Task: estimate the DFT-r2SCAN result for an O atom (bonded to 2 In and 2 Zn; 2.77 Å from the defect) at an O vacancy holding two H (charge 0; as two H on metals; the missing O was bonded to 2 In and 2 Zn; nearest metals Zn at 2.1 Å, In at 2.2 Å, Zn at 2.6 Å, In at 3.2 Å and Ga at 3.4 Å) in low-density a-InGaZnO4 model with ρ = 5.24 g·cm⁻³ (remark: such values missed their lab check; a learned potential made the glass; includes a lasting rearrangement of the glass).
Answer: NQCC C_Q for ¹⁷O 2.44 MHz and EFG asymmetry parameter η 0.27